compound & method & ideal work of separation [J m⁻²] & minimum distance across the interface d$_{min}$ [Å] & interface dipole [eV] \\
\hline
rhombohedral CuRhO$_{2}$ (01$\bar{1}$2) on top of monoclinic Ga$_{2}$O$_{3}$ (100) & r2SCAN+rVV10 & 2.07 & 1.95 & 0.106 \\
orthorhombic MoO$_{3}$ (100) on top of orthorhombic NaAlF$_{4}$ (010) & r2SCAN+rVV10 & 0.214 & 2.47 & -0.0575 \\